Computed values

compound  symmetry  system  theory  remark  work function [eV]
SrIrIn2  Cmcm  (001) face, 4.0 Å film  LDA  -  3.5
Ni8InSn2  Immm  (001) surface, 16.4 Å film  OFR2  -  4.6
Pd2AgCuIn  R3m  (11-20) face, 8.7 Å film  PBEsol  doubtful: the cells may differ in a second way, such as a distortion that only some of them made, so their differences needn't come from the stated change  4.3
Mg2Ru2P  P4/mbm  (100) face, 9.0 Å film  HSEsol  doubtful: the k-mesh, or the interpolation on it, may be too coarse  3.4
MgLaNi2As2  P-3m1  (11-20) surface, 8.2 Å film  LDA  -  4.0
Ti4Co5Cu  P4/mmm  (110) face, 8.4 Å film  PBEsol  -  4.4
Pt2Ni3Al5  P2/m  (110) face, 5.4 Å film  PBEsol  -  4.4
Ca2LaGa6  P6/mmm  (10-10) face, 19.1 Å film  HSEsol  -  4.2
VMo2  C2/m  (001) face, 8.7 Å film  PBEsol  -  4.6
Ti6C2O  P42/mnm  (001) surface, 9.2 Å film  rMS-RPBEl  -  3.0
AgSn4Se5  I4/m  (110) face, 19.6 Å film  PBEsol+D3  -  4.5
BaHg2  Imma  (110) surface, 8.6 Å film  PBEsol  -  2.9
RuNiCuAl2  I4mm  (110) face, 8.4 Å film  PBEsol  -  4.9
Ti4Fe2As3  -  (010) film, about 11 Å thick ({10-10} on the underlying hexagonal axes), with Zr for the outermost Ti  r2SCAN  -  3.6
Sn2HgBi2  P-1  (001) face, 11.5 Å film  HSE06  -  4.1
CoAg2Cu3  P-3m1  (11-20) face, 8.0 Å film  r2SCAN  -  4.2
Ti4TaN4  I4/m  (100) face, 10.0 Å film  GAM  -  3.0
MnFe3  P4/mmm  (110) face, 5.9 Å film  GAM  doubtful: the cells may be in different spin or electronic states, so their differences needn't come from the stated change  4.4
FeIr4Zn  P4/mmm  (101) face, 10.5 Å film  r2SCAN  not the ground state; doubtful  4.9
L12 NbRh3  -  (111) face, 6.7 Å film  HSE06  -  5.1
V3C  Cmcm  (110) face, 8.4 Å film  optB88-vdW  -  3.4
CaPtGa2  Cmcm  (010) surface, 5.0 Å film  WC  -  2.4
La2PtPd2  Immm  (100) face, 12.4 Å film  LDA  -  3.5
Cu5GaAl2  I4/mmm  (100) face, 8.4 Å film  r2SCAN  doubtful  4.7